DFT results

A neutral lead-site vacancy in PbMg5 (R32) (24-atom cell) was studied in DFT-PBEsol (remark: doubtful), where its electronic density of states near the Fermi level (within about 0.4 eV) equals 0.449 states/eV per atom.
Within DFT-PBEsol, CrSi (P213) is found to have an electronic density of states near the Fermi level (within about 0.4 eV) of 0.982 states/eV per atom.
Within rSCAN, Co6TiSi3Ge3 (P3m1) is found to have an electronic density of states near the Fermi level (within about 0.4 eV) of 0.540 states/eV per atom, a spin polarisation near the Fermi level of -3.12 % and a maximum site-projected spin moment of 0.421 Bohr magnetons.
A zirconium atom occupying a titanium lattice site in a sheet of titanium diselenide (1 in 12) was studied in DFT-PBE, where its electronic density of states near the Fermi level (within about 0.4 eV) equals 0.257 states/eV per atom.